{"compound": "TiBi2FeO6", "space_group": "R-3", "system": "+1.5% biaxial strain in the (0001) plane", "method": "r²SCAN", "magnetic moment per atom [μB per atom]": 0.40}
{"compound": "SnZrSe2Te2", "space_group": "C2/m", "method": "rVV10", "calculated density [g/cm3]": 5.726, "average nearest-neighbour interatomic distance [Å]": 2.858, "lattice parameter along the a axis [Å]": 14.34, "cell length b [Å]": 3.959, "lattice parameter c [Å]": 7.323, "β (conventional cell) [deg]": 119.7}
{"compound": "Y₄Hf₃", "space_group": "I4/mmm", "system": "+3% biaxial strain in the (001) plane, other dimensions held", "method": "optB88-vdW", "remark": "doubtful: the average over energy may be far from the value at the Fermi level itself, and can even change the other way", "mean density of states in a window of roughly ±0.2 eV centred on EF [states/eV per atom]": 1.786}
{"compound": "pyrite-type ZnO₂", "system": "-3% uniaxial strain along [111]", "method": "PBEsol", "mean atomic volume [Å³/atom]": 9.6}